First-principles data

Mn₂Ru₅Co (P3m1) by SevenNet-l3i5 (machine-learned potential) => volume 13.8 Å³/atom